Mg2GeO4 (Fd-3m), Pb substituting for Ge, 1 in 8 by optPBE-vdW → substitution energy 3.01 eV
HfZrS3Se (C2/m), sheet, 3 layers by r2SCAN+D3(BJ) → mean nearest-neighbor separation 2.566 angstrom, thickness between the outermost atoms 15.01 angstrom, average interlayer spacing 5.981 angstrom
Sr2SiO4 (Fddd), (010) surface, 10.2 Å film by vdW-DF-cx (remark: doubtful: it includes the strain energy of another functional's geometry) → E$_{surf}$ 1.43 J m-2
Rh1 Sb1, slab cut parallel to the (001) plane, thickness of about 10 Å, with substitution of the outermost Sb by As by DFT-r2SCAN → electron work function 4.95 eV
cubic Ir1 Mo1 Ti1 Zr1 (F$\bar{4}$3m), neutral hydrogen interstitial, simulation box of 32 atoms by DFT-HSE06 → density of states within about 0.4 eV of the Fermi energy 0.534 states/eV per atom
tetragonal Sc4 Zn1 Zr1 (P4/mmm), (110) surface plane, 4.5 Å slab by DFT-HSE06 → theoretical E$_{gap}$ 0.00 eV
trigonal Au3 In1 Ni3 Sn5 (P3m1), neutral vacant nickel site (site 1 of 3), 36-site supercell, all Δμ = 0 relative to the elemental phases by DFT-PBEsol → E$_{form}$ 0.74 eV
monoclinic Ag2 Ga4 Sc3 (C2/m), (001) surface plane, 14.5 Å slab by DFT-HSE06 → theoretical E$_{gap}$ 0.00 eV